First-principles data

Formula, Functional, Mean Bi Bader volume [Å3], Mean Ru Bader volume [Å3], Mean O Bader volume [Å3]
pyrochlore bismuth ruthenate, r2SCAN meta-GGA, 16.6, 11.1, 11.8